{"compound": "diamond cubic Si", "space_group": "Fd-3m", "system": "C on Si's site next to interstitial N, charge -1, Cs symmetry, local vibrational mode: the 2nd highest of 5", "method": "HSE06 at r2SCAN's lattice", "ω_harm (64-site cell, 1 k-point) [cm^-1]": 737}
{"compound": "reaction Al(CH3)3* → Al(CH3)2* + CH3* on Al-terminated RuAl(100) precovered with 6.5 CH3 per nm²", "system": "1.07 nm² cell", "method": "rev-vdW-DF2", "remark": "this method missed its lab check on clean surfaces' barriers; the layer rearranges into a higher form than its reference, and a lower one may exist; only an estimate, as no saddle converged", "barrier height from the adsorbed reactant to the transition state [eV]": 1.25, "transition-state energy referenced to the vapour-phase reactant [eV]": 0.77}
{"compound": "single Cr atom on Se-deficient freestanding monolayer InSe, one Se atom removed from the top surface", "method": "HSE06+rVV10 on r2SCAN+rVV10 geometries", "remark": "not checked against measurements", "out-of-plane migration barrier through the layer, starting at the deepest site [eV]": 1.02}
{"compound": "hydroxylated α-Al2O3(0001) termination with 15.3 μ-OH/nm²", "system": "C atom (in C9H17N2Zr; bonded to 3 H and N; one of 4 alike) of the adsorbed product of the step O-H* + ZrCp(NMe2)3 → O-Zr(C5H5)(NMe2)2* + HNMe2, coverage 0.73 per nm²", "method": "r2SCAN on r2SCAN+rVV10 geometries", "remark": "the product may have lower forms", "initial-state Bader charge of C (no core hole) [e]": 0.39, "q_Bader(C) with the core hole (hole charge included) [e]": -0.74, "change in adsorbate Bader electron population from the ground state to the core-hole state (overestimates electron transfer)": 0.11, "highest minus lowest initial-state C 1s core-level shift (CLS) among like atoms [eV]": 0.27}
{"compound": "the reaction Mo(C6H6)2* + O* → Mo(cyclo[CCHCHCHCHCH])(C6H6)* + OH* on Mo(110) precovered with 4.6 O per nm²", "system": "1.75 nm² cell", "method": "RPBE//rev-vdW-DF2", "remark": "the clean surface's cell may differ in width", "ΔE_TS relative to the clean surface (gas-phase reference for both) [eV]": 0.58}
{"compound": "Sigma-3 (11-1)/(-1-15)[1-10] asymmetric tilt grain boundary in face-centered cubic Ir", "method": "RPBE", "remark": "the same calculation in r2SCAN missed its lab check", "σ_GB (grain boundary energy) [J/m²]": 1.395}
{"compound": "clean (110) facet of W", "system": "reaction [CHO2]* + MoCl5 → Cl* + [CHO2]MoCl4* at a full inhibitor layer of HCOOH (bound by HCOOH → CHO2* + ½ H2; 7.4 per nm²), 1.48 nm² cell, gas at 10 Pa", "method": "transition-state theory on r2SCAN+rVV10", "remark": "not checked against measurements; with estimated vibrations", "Arrhenius activation energy of the reaction from the adsorbed state at 400 °C [eV]": 1.59, "log10 of the prefactor of the reaction from the adsorbed state in s⁻¹ at 400 °C": 13.2, "base-10 logarithm of the unimolecular rate constant from the adsorbed state in s⁻¹ at 400 °C": 1.3, "common logarithm of the rate coefficient for the reverse process (per second) at 400 °C": 4.7, "base-10 logarithm of the per-site forward rate in s⁻¹ at 400 °C, assuming no reverse reaction": 1.1}
{"compound": "reaction Ru(acac)2(CO)2(g) + 18 N2O(g) → Ru(s) + 12 CO2(g) + 7 H2(g) + 18 N2(g)", "system": "acac: acetylacetonate", "method": "ωB97M(2) with measured sublimation enthalpies", "remark": "the same calculation in ωB97M-V missed its lab check", "ΔH_r at 298 K [eV]": -52.49}
{"compound": "amorphous InGaZnO4 with 6.9×10¹⁴ OH/cm²", "system": "reaction [C4H9S]* + HfCl4 → Cl* + [C4H9S]HfCl3 at a full inhibitor layer of butanethiol (bound by BuSH + OH* → C4H9S* + H2O; 5.2 per nm²), less one molecule per cell,, 1.16 nm² cell, gas at 10 Pa", "method": "transition-state theory on rev-vdW-DF2//r2SCAN+rVV10", "remark": "not checked against measurements; from a constrained structure, not a true saddle; in the adsorbed product the ligand only bridges to the surface; one patch of a glass that a learned potential made; the products lie above the transition state; the slab has a lower form; the top may be a constrained point on the way into the layer; with estimated vibrations", "common logarithm of the net per-site reaction rate in s⁻¹ at 150 °C, competition from other reactions ignored": -1.2, "common logarithm of the net per-site reaction rate in s⁻¹ at 250 °C, competition from other reactions ignored": -1.3, "common logarithm of the net per-site reaction rate in s⁻¹ at 350 °C, competition from other reactions ignored": -1.4}
{"compound": "IrF6 in the solid state", "system": "molecular crystal, space group Pnma, 4 formula units per primitive cell", "method": "PBE0-D4//rev-vdW-DF2", "remark": "the same calculation in rev-vdW-DF2 missed its lab check on differences between like compounds; melting and decomposition are ignored", "log10 of the vapor pressure in Pa at -150 °C": -1.4, "log10 of the vapor pressure in Pa at -100 °C": 2.8, "log10 of the vapor pressure in Pa at -50 °C": 5.1, "log10 of the vapor pressure in Pa at 25 °C": 7.1, "temperature at which the vapour pressure of the solid reaches 1 Torr [K]": 162}
{"compound": "reaction chain-C6* → CCCCC* + C* on Al/Rh-terminated RhAl(110)", "system": "chain-C6: a chain of bare carbon atoms", "method": "RPBE//rev-vdW-DF2", "barrier height from the adsorbed reactant to the transition state [eV]": 2.43}
{"compound": "reaction MoCl2(OH)(g) + e⁻ → MoCl2⁺(g) + OH(g) + 2e⁻", "method": "ωB97M-V//ωB97X-D3(BJ)", "remark": "not checked against measurements", "thermodynamic threshold (T = 0 K) [eV]": 12.94}
{"compound": "aqueous conversion of [NbO(C2H4NO2)(OH)3]⁻ (distorted octahedral, singlet, ligand bound by 1 amine N and 1 carboxyl O) to [NbO2(C2H4NO2)(OH)]⁻ (trigonal bipyramidal, singlet, ligand bound by 1 amine N and 1 carboxyl O)", "system": "balanced by liquid water; ligand, in any protonation state: glycinate", "method": "ωB97M-V/SMD//B3LYP-D4 with no outer waters", "remark": "not checked against measurements", "standard free energy change ΔG° at 25 °C [kJ/mol]": 15.7}
{"compound": "vacancy-compensated Gd-doped Hf0.5Zr0.5O2 (monoclinic, P21/c) with 6.25% Gd on cation sites and 1.56% vacancies on O sites", "system": "clamped to the polar phase's (001) plane at +3% biaxial strain, in its own lowest orientation, one quasi-random Hf15Zr15Gd2O63 cell", "method": "DFT (r2SCAN)", "remark": "not checked against measurements", "orientationally averaged static dielectric constant, clamped cell": 19.2, "clamped static ε_⊥ with the long axis and the twofold axis in-plane": 20.8, "direction-averaged optical permittivity": 4.61, "lowest principal clamped static permittivity ε^S": 16.8, "intermediate principal static dielectric constant at constant strain": 20.1, "maximum principal value of the clamped static dielectric tensor (constant strain)": 20.9}
{"compound": "TiO2 in the α-PbO2 structure with 3 Ti replaced by Zr in a cell of 8 formula units", "system": "one quasi-random cell, stress-free, space group P1", "method": "HSE06 on r2SCAN+rVV10 geometries", "remark": "not checked against measurements; the α-PbO2-type cell's phonons weren't tested", "calculated band gap [eV]": 4.57}
{"compound": "adsorbed CH2CHCH2O on Rh(111)", "method": "optB88-vdW//rev-vdW-DF2", "remark": "the same calculation in rev-vdW-DF2 missed its lab check", "ΔE_form with CH4, H2O and H2 gases as the energy reference [eV]": 2.57}
{"compound": "β-Si3N4(0001) with 6.0 NH2 and 6.0 NH per nm²", "system": "band of the antisymmetric N-H stretch of weakly hydrogen-bonded NH2 bonded to Si (4 modes per cell) at the reacting site before the step N-H* + SiMe3(NMe2) → N-SiMe2(NMe2)* + CH4, 1.5 nm² cell", "method": "rev-vdW-DF2", "avg. bond length (stretching bonds) [Å]": 1.021}
{"compound": "intermediate in the aqueous cleavage of the Si-H bond of Si(SiH3)3-H (a cluster model of silicon) by HO2⁻ (keeping its O-O bond)", "system": "3 further explicit waters, etchant at 1 mol/L, associative path; at this point: adduct", "method": "B3LYP-D4/C-PCM", "Si–H_LG distance (LG: leaving group) [Å]": 1.577, "length of the new Si-O bond [Å]": 1.994, "∠(new ligand–central atom–leaving group) [deg]": 175}
{"compound": "amorphous Ga2O3 (a-Ga2O3)", "system": "Ga atom (neighbours O at 1.89, 1.90, 1.98, 2.02, 2.08 and 2.11 Å; nearest metal Ga at 2.94 Å; 4.27 Å from the defect) at an O vacancy (charge +1; the missing O was bonded to 4 Ga; nearest metals Ga at 1.7 Å, Ga at 2.1 Å, Ga at 2.2 Å, Ga at 2.3 Å and Ga at 3.3 Å)", "method": "DFT (r2SCAN)", "remark": "a learned potential made the glass; this form is never the stable one in HSE06", "local s spin magnetization inside the PAW sphere [electrons]": 0.003, "atomic p spin population (PAW sphere) [electrons]": 0.003, "spin-up minus spin-down d occupation in the atom's PAW sphere [electrons]": 0.002}
{"compound": "the gas-phase reaction LaCp3 + NH3 → LaCp2(NH2) + CpH", "method": "r2SCAN-D4//PBE0-D3(BJ)", "remark": "not checked against measurements", "heat of reaction at 298 K (ΔH, negative if exothermic) [kJ/mol]": 128.6}
{"compound": "α-quartz SiO2", "space_group": "No. 154", "system": "O–Ge complex (O_i–Ge_Si), charge -1, spin 1/2, about C1 symmetry", "method": "PBEsol on HSE06 geometries", "total germanium spin population [electrons]": -0.01, "total oxygen spin population [electrons]": 1.02, "total silicon spin population [electrons]": -0.01}
{"compound": "Pt", "space_group": "Fm-3m", "system": "free-standing 4.07 nm thick (111) film, 18 atomic layers, 300 K, current along [10-1]", "method": "r2SCAN on rescaled PBEsol geometries", "remark": "not checked against measurements", "ballistic conductance per unit width [G₀/nm]": 94.1, "specific ballistic conductance G_b/A [×10¹⁵ S/m²]": 1.78, "Sharvin conductance per unit area relative to the bulk value": 0.875, "conductivity ratio σ/σ_bulk assuming equal, constant relaxation times": 0.732}
{"compound": "gaseous Ir(dmamp)3", "system": "dmamp: 1-dimethylamino-2-methyl-2-propoxo", "method": "PBE0-D3(BJ)", "dipole moment μ [D]": 6.83, "energy of the highest-lying occupied molecular orbital [eV]": -4.62, "calculated E_gap (HOMO-LUMO) [eV]": 4.18, "ZPE [kJ/mol]": 1592.6, "standard entropy S° at 298 K [J/(mol K)]": 749, "harmonic vibrational frequency of the most intense IR band [cm^-1]": 3041}
{"compound": "As-substituted Si3Ge (P-4m2, 2.08% of Si atoms replaced, dopant density 7.5×10²⁰ cm⁻³)", "system": "ordered alloy, periodic array of neutral dopants, site beside 2 Si and 2 Ge, at the undoped r2SCAN lattice, site symmetry mm2, no spin-orbit coupling", "method": "LAK on r2SCAN geometries", "remark": "not checked against measurements; another form is close in energy, and other methods may prefer it", "energy of the conduction valley at 0.33 of the way from Γ to Z relative to the band edge (undoped host) [eV]": 0.156, "change on doping in the energy of the conduction valley at 0.33 of the way from Γ to Z relative to the band edge [eV]": -0.026}